DFT results

We ran HSE06 on Fe₃Co₂PtNi₂ (Fmmm) (remark: doubtful: the cell isn't fully relaxed) and found that its enthalpy of formation is -0.30 eV atom⁻¹.
When Y₂PdAg (Fm-3m) is calculated with PBEsol, the enthalpy of formation is -0.59 eV atom⁻¹.
We ran RPA@r2SCAN on B3AlN3As (Pmm2) and found that its enthalpy of formation is -0.63 eV atom⁻¹.
When La₆HfSc₂ (C2/m) (C2/m site ordering, fraction of unlike pairs = 67%) is calculated with HSE06 (remark: doubtful: it includes the strain energy of another functional's geometry), the enthalpy of formation is 0.17 eV atom⁻¹.
We ran vdW-DF-cx on tetradymite-type Sb₂SeTe₂ (R-3m) and found that its enthalpy of formation is -0.21 eV atom⁻¹.
We ran r2SCAN on LuAl2CNO (R-3m) and found that its enthalpy of formation is -1.81 eV atom⁻¹.
We ran r2SCAN on Sc₆TiV₃Ag₂ (I4mm) (remark: not the ground state; doubtful) and found that its enthalpy of formation is -0.05 eV atom⁻¹.
We ran mBEEF on VIn₄ (Im-3m) and found that its enthalpy of formation is -0.03 eV atom⁻¹.
When CoNi₄Pd₃ (Cmmm) is calculated with PET-OMat-S (machine-learned potential), the enthalpy of formation is 0.03 eV atom⁻¹.
We ran HSE06 on MnFeRhGe (F-43m) (remark: doubtful: it includes the strain energy of another functional's geometry) and found that its enthalpy of formation is -0.15 eV atom⁻¹.
We ran HSE06+D3(BJ) on AuNbS₃ (P2₁/m) (remark: doubtful: it includes the strain energy of another functional's geometry) and found that its enthalpy of formation is -0.71 eV atom⁻¹.
When Hf₂Zr₂C₃O (R-3m) is calculated with MACE-MPA-0 (machine-learned potential), the enthalpy of formation is -1.45 eV atom⁻¹.
We ran r2SCAN on Sr3GeS (Pm-3m) and found that its enthalpy of formation is -1.06 eV atom⁻¹.
When VCuTe2 (P21/m) is calculated with PET-OMat-S (machine-learned potential), the enthalpy of formation is -0.24 eV atom⁻¹.
We ran SevenNet-0 (machine-learned potential) on Pb₂HfNbO₆ (I4mm) and found that its enthalpy of formation is -2.25 eV atom⁻¹.
When Ti₅Al₄ (P6₃/mcm) is calculated with r2SCAN, the enthalpy of formation is -0.38 eV atom⁻¹.